Computed values

| compound | system | functional | remark | solution energy (taking up monoclinic HfO2 and giving off monoclinic ZrO2) [eV per Hf] |
|---|---|---|---|---|
| polar o-phase (Pca21) ZrO2 (001) film with 6 layers of metal ions and vacuum on both sides | c-axis polarization, (1×2) surface cell, passivated with 2 OH⁻ at the positive polar face and 2 H⁺ at the negative polar face, 1 Hf on Zr sites in a 53 Å² cell, dopants mid-film | r2SCAN+rVV10 | not checked against measurements | 0.008 |